Calculated properties

crystal  symmetry  case  theory  result
CsNaPH  P3m1  -  QSGW  theoretical smallest direct gap 3.088 eV
Be6S5O  P31m  +0.8% biaxial strain parallel to (0001)  mBEEF  theoretical smallest direct gap 4.635 eV
CdAgRhH6  F-43m  -  MS2  theoretical smallest direct gap 3.103 eV
ordered In0.5Ga0.25Al0.25P  P3m1  at 4 GPa  DD-r2SCANH  theoretical smallest direct gap 1.861 eV
ScCd3AlO6  R3m  at 4 GPa  r2SCANh  theoretical smallest direct gap 1.959 eV
NaCuF2  R-3m  -  hybrid DFT (HSE06)  theoretical smallest direct gap 4.852 eV
ordered Mg0.5Cd0.25Hg0.25Se  Pm  +1.5% biaxial strain parallel to (100)  SCAN+rVV10  theoretical smallest direct gap 1.080 eV
FrLuSe2  R-3m  +0.8% biaxial strain parallel to (10-10)  r2SCAN+SOC  theoretical smallest direct gap 2.182 eV
Cu2GeS2Te  Imm2  ε = +2% along [010], all other strain components zero  hybrid DFT (HSE06)  theoretical smallest direct gap 1.215 eV; energy relative to the unstrained cell 3.101 meV/atom; uniaxial stress, positive in tension 2.297 GPa
Al2NP  Pmn21  -  DFT (r2SCAN)  theoretical smallest direct gap 0.665 eV
ScAl2N3  I-4m2  uniaxially strained by -1% along [001]  DD-RSH-CAM  theoretical smallest direct gap 4.307 eV
InAl3N4  Pm  -  hybrid DFT (HSE06)  theoretical smallest direct gap 3.377 eV